Calculated properties

According to hybrid DFT (HSE06), the Hf–Si complex (HfAl–SiAl) in aluminum nitride (charge +1, spin 1/2, about C1 symmetry, nucleus: Al with 4 N at 1.87 to 1.90 Å, 3.03 Å from the atom with the most spin) (remark: sensitive to the k-mesh) has a ²⁷Al nuclear quadrupole coupling constant (NQCC) of -3.71 MHz, an EFG asymmetry parameter η of 0.81, an integrated spin magnetization in the atom's Voronoi volume of 0.015 electrons, an atomic s spin population ρ_s (PAW sphere) of 0.004 electrons and a d contribution to the site's PAW-sphere spin magnetisation of 0.005 electrons.
According to r2SCAN on HSE06 geometries, Ru on Al's site in α-Al2O3 (R-3c) (charge +1, spin 1, about C1 symmetry, nucleus: Al with 6 O at 1.83 to 2.02 Å, 2.85 Å from the atom with the most spin) has a ²⁷Al nuclear quadrupole coupling constant (NQCC) of -2.61 MHz and an integrated spin magnetization in the atom's Voronoi volume of 0.003 electrons.